binary-encounter-Bethe (BEB) theory on G0W0 levels//ωB97X-D3(BJ) gives gaseous IrCp(PMe3) (name: (cyclopentadienyl)(trimethylphosphine)iridium) (remark: not checked against measurements) a total electron-impact ionization cross section at 50 eV of 35.2 Å², a total electron-impact ionization cross section at 70 eV of 36.1 Å², a total electron-impact ionization cross section at 100 eV of 34.4 Å², a total electron-impact ionization cross section at 200 eV of 26.6 Å², a total electron-impact ionization cross section at 500 eV of 15.3 Å² and a total electron-impact ionization cross section at 1000 eV of 9.21 Å². DD-r2SCAN gives B on Si's site next to interstitial C in diamond cubic Si (Fd-3m) (net spin 0 μB at charge +1 and 1 μB at charge 0) (remark: such values missed their lab check) a relaxation energy (charge +1, from the geometry of charge 0) of 0.08 eV and a relaxation energy (charge 0, from the geometry of charge +1) of 0.98 eV. HSE06 predicts that scandium on the germanium site (Sc_Ge) in rutile germania (P42/mnm) (charge 0, spin 1/2, about Cs symmetry, nucleus: Ge with 6 O at 1.81 to 1.95 Å, 1.95 Å from the atom with the most spin) has a quadrupole coupling eQVzz/h of ⁷³Ge of 25.4 MHz, a field-gradient asymmetry η of 0.38, a net spin on the atom (in its Voronoi cell) of -0.008 electrons, a net s spin on the atom (in its PAW sphere) of -0.003 electrons, a net p spin on the atom (in its PAW sphere) of -0.007 electrons and a net d spin on the atom (in its PAW sphere) of -0.002 electrons. r²SCAN predicts that hydrogen interstitial defect in amorphous In-Sn-Zn oxide of metal composition In:Sn:Zn = 1:1:1 (number of atoms: 150, sample index: 5, Fermi level: CBM, reference: ½H2) (remark: a learned potential made the glass; not checked against measurements) has a formation energy at the most stable site (charge +1) of -1.59 eV and a formation energy at the most stable site (charge -1, counting only the hydride at -1) of 0.68 eV. ωB97M-V/C-PCM//B3LYP-D4 predicts that the cleavage of the Si–O bond by HF in water for the Si(OH)2F-OSi(OH)3 cluster model of SiO2 (no further explicit solvent waters, etchant at 1 M, associative pathway) (remark: this method missed its lab check; the change with temperature is unreliable) has a log10 of the Eyring rate per bond in s⁻¹ (80 °C, 1 mol/L of etchant) of -2.9. r2SCAN+rVV10//rev-vdW-DF2 predicts that the reaction SiH2I2* → SiHI2* + H* on Ru/Si-terminated CsCl-type RuSi(110) precovered with 12.3 O per nm² (surface cell area 0.97 nm²) (remark: the same calculation in rev-vdW-DF2 missed its lab check on clean surfaces' barriers; the layer has a lower arrangement that the search missed; the surface itself rearranges; counts from the reactant's rearranged layer; the search may have missed a lower arrangement of the layer; may include a further rebuilding of the surface; it binds differently on the clean surface; the clean surface's value is doubtful) has an energy of the transition state less that on the clean surface, both relative to the gas of 2.18 eV. ωB97X-D3(BJ) predicts that the gas-phase ligand-exchange TS for WH2Cl4 + SiH4 → WH3Cl3 + SiH3Cl (reaction path with spin multiplicity 1) has a W-Cl distance (breaking bond) of 2.41 Å, a W-Cl Mayer bond order (breaking bond) of 0.76, a Si-H distance (breaking bond) of 1.65 Å, a Si-H Mayer bond order (breaking bond) of 0.39, a W-H distance (forming bond) of 1.74 Å and a W-H Mayer bond order (forming bond) of 0.50. optB88-vdW//rev-vdW-DF2 predicts that CH3CHCH2(ads) on the mixed Sc–Si termination of ScSi(010) (unit cell edges c < a < b) (remark: the same calculation in rev-vdW-DF2 missed its lab check) has an adsorption energy (negative if bound) of -0.87 eV and a formation energy (against CH4(g) and H2(g)) of 1.93 eV.